DFT results

MS0 gives a (010) slab of CsHg2GaSe4 [I222, #23] (t_film = 12.4 Å) an electron affinity of 3.77 eV.
HSE06 predicts that SrSiBi2O8 [P-3, #147] has a mean electron effective mass of 0.41 m_e.
PBEsol gives the (100) surface of SrCuNiF6 [C2] (8.1 Å film) a largest spin moment on one atom of 1.686 μB.
HSE06 gives a neutral Ti vacancy in Ti2AlO [P63/mmc] (32-atom cell) a density of states within about 0.4 eV of the Fermi level of 0.411 states/eV per atom.
HSE06 predicts that a (110) slab of Fe4ZnGa [C2/m, #12] (t_film = 3.5 Å) has a calculated band gap of 0.00 eV.
r²SCAN+SOC predicts that LaYBC2 [I4mm, #107] has a volume of 15.9 Å³/atom.
r2SCAN gives Cu2HfS3 [C2/m] a lattice constant a of 18.26 Å, a lattice constant b of 3.718 Å, a lattice constant c of 6.573 Å, a density of 6.010 g/cm³, a mean distance to the nearest neighbour of 2.288 Å and a β of the conventional cell of 95.62 °.
PBEsol gives a (010) slab of Ag2SnTiS4 [Pmn2_1, #31] (t_film = 13.1 Å) an electron affinity of 4.51 eV.
r2SCAN predicts that a slab model of the (010) surface of BaSr2FeO5 (approximately 12 Å thick, indexed in the unit cell of the ordered structure) has a largest spin moment on one atom of 3.679 μB.
MS0 gives a (11-20) slab of Mg7In2 [P-31m, #162] (t_film = 8.3 Å) (remark: doubtful: the cells may differ in a second way, such as a distortion that only some of them made, so their differences needn't come from the stated change) a work function of 3.61 eV.
PBEsol+DMFT predicts that a neutral Se self-interstitial in MnZnSnSe4 [Imma, #74] (supercell of 28 atoms) has a largest lasting moment of a d shell in the paramagnet of 4.441 μB and a largest instantaneous moment of a d shell of 4.490 μB.
r2SCAN predicts that Ba-site Hf (6-fold site) in Ba5Co5O14 [P-3m1, #164] (1/5 substitution) has a mean distance from the doped site to its 6 nearest neighbours of 2.134 Å and a change in volume per atom of -7.200 %.
LDA gives N-site P (next to 5 Al and 1 Ga) in GaAl2N3 [P4/nmm, #129] (1/24 substitution) (remark: doubtful: it includes the strain energy of another functional's geometry) a substitution energy of 5.88 eV.
MS0 gives Bi2SbTe [R-3m, #166] (remark: doubtful: it includes the strain energy of another functional's geometry) a formation energy of -0.03 eV/atom.
LDA gives ordered ScIn0.5Ga2Al0.5As4 [Pm, #6] (remark: doubtful: it includes the strain energy of another functional's geometry) a formation energy of -0.38 eV/atom.
PBEsol gives Te-site I in Sc6OsTe2 [P-62m, #189] (1/6 substitution) a density of states within about 0.4 eV of the Fermi level of 0.925 states/eV per atom.